crystal  case  theory  remark  result
Ni_5 on TiN(111):F, with F in all sites of the next N layer  most stable three-dimensional or standing geometry  r²SCAN+rVV10  an idealized termination  shortest Ni-Ni bond length in the cluster 2.25 Å; d_min(F_surf) 2.01 Å; sum of the Bader charges of the cluster atoms 0.62 e; Hirshfeld net spin population N↑ − N↓ of the cluster 4.7 μB; E_adh (vs. isolated cluster at its as-adsorbed geometry, positive if bound) 1.31 eV
a 5-atom Ni cluster on bare RuO2(110)  lowest heaped or upright form  DFT-PBEsol  the slab's magnetism may be an artefact  shortest Ni-Ni bond length in the cluster 2.29 Å; d_min(O_surf) 1.83 Å; sum of the Bader charges of the cluster atoms 1.49 e; Hirshfeld net spin population N↑ − N↓ of the cluster 3.4 μB; E_adh (vs. isolated cluster at its as-adsorbed geometry, positive if bound) 9.08 eV